At the r2SCAN level, Ir2RhB2 (space group P21/m) shows a Rh-site field-gradient asymmetry parameter of 0.78.

At the r2SCAN level, AlAuCa (space group P-62m) shows an Al-site field-gradient asymmetry parameter of 0.19.

According to r2SCAN, IrRuCo (space group Imm2) has a Co-site field-gradient asymmetry parameter of 0.08 and a Ru-site field-gradient asymmetry parameter of 0.20.

At the r2SCAN level, Pt8NiCo2 (space group C2/m) shows a Co-site field-gradient asymmetry parameter of 0.03.

At the r2SCAN level, Pt5Ni (space group C2/m) shows a Ni-site field-gradient asymmetry parameter of 0.02.

According to r2SCAN+rVV10, Sn3SeS2 (space group Immm) has a Se-site field-gradient asymmetry parameter of 0.09 and a S-site field-gradient asymmetry parameter of 0.14.

At the r2SCAN+rVV10 level, the 121Sb Mössbauer spectrum of Bi11Sb (space group Cm) shows a Sb-site field-gradient asymmetry parameter of 0.04.

According to r2SCAN, Au2AgPd5 (space group Pbam) has an Ag-site field-gradient asymmetry parameter of 0.30, a zz component of the Au electric-field-gradient tensor in its principal axis system of -1.88 ×10²¹ V/m², an Au-site field-gradient asymmetry parameter of 0.40, a magnitude of e²qQ/h at the Au site of 24.8 MHz and a highest NQR transition frequency for Au of 12.7 MHz.

At the r2SCAN level, IrFe3 (space group R-3m) shows a Fe-site field-gradient asymmetry parameter of 0.73, a zz component of the Ir electric-field-gradient tensor in its principal axis system of -4.99 ×10²¹ V/m², an Ir-site field-gradient asymmetry parameter of 0.00, a magnitude of e²qQ/h at the Ir site of 98.4 MHz and a highest NQR transition frequency for Ir of 49.2 MHz.

At the r2SCAN level, PtPdSrBa (space group Amm2) shows a Sr-site field-gradient asymmetry parameter of 0.24.

At the r2SCAN level, AuPd4Sr2Sb3 (space group P-4m2) shows a Sr-site field-gradient asymmetry parameter of 0.35, a magnitude of e²qQ/h at the Sr site of 0.377 MHz, a highest NQR transition frequency for Sr of 0.062 MHz, a zz component of the Au electric-field-gradient tensor in its principal axis system of 13.1 ×10²¹ V/m² and an Au-site field-gradient asymmetry parameter of 0.00.

According to r2SCAN, PtNi (space group Cmcm) has a Ni-site field-gradient asymmetry parameter of 0.71, a zz component of the Pt electric-field-gradient tensor in its principal axis system of -9.61 ×10²¹ V/m² and a Pt-site field-gradient asymmetry parameter of 0.08.

At the r2SCAN level, CsNa3Hg4F12 (space group Im-3) shows a Hg-site field-gradient asymmetry parameter of 0.00, a magnitude of e²qQ/h at the Hg site of 47.5 MHz and a highest NQR transition frequency for Hg of 23.7 MHz.

At the r2SCAN level, UPtSn (space group P-62m) shows a Sn-site field-gradient asymmetry parameter of 0.06.

According to r2SCAN, PtFeW2 (space group P4/mmm) has a W-site field-gradient asymmetry parameter of 0.08, a zz component of the Pt electric-field-gradient tensor in its principal axis system of -19.1 ×10²¹ V/m² and a Pt-site field-gradient asymmetry parameter of 0.00.

At the r2SCAN level, NbFeRuIr (space group Pmmm) shows a Nb-site field-gradient asymmetry parameter of 0.01.